{"formula": "Sc2ZrIr9", "sg": "#123", "xc": "r2SCAN", "lightness (L*)": 82, "CIE 1976 a* coordinate": -2, "CIELAB yellow-blue coordinate b*": 11, "C*": 12}
{"formula": "TaPd4Cu5", "sg": "P-1", "xc": "r2SCAN", "electric field gradient (EFG) Vzz at tantalum nuclei [×10²¹ V/m²]": 10.9, "asymmetry parameter η of the Ta EFG tensor": 0.59, "Ta quadrupolar coupling constant CQ (absolute value) [MHz]": 833, "highest Ta NQR frequency [MHz]": 172}